First-principles data

crystal; symmetry; functional; result
Ag₄TiTe₃S; Cm, No. 8; GGA-PBEsol; calculated Eg 0.97 eV
MgCu₂SnTe₃Se; Cm, No. 8; HSE; heat of formation -0.49 eV per atom